compound	space group	system	functional	remark	result
Sc4InN5	C2/m	(100) surface, 18.4 Å film	DFT-PBEsol	-	WF 3.40 eV
CNbTaTe	Imm2	-	vdW-DF-cx	doubtful	DOS within ~0.2 eV of E_F 0.256 states/eV per atom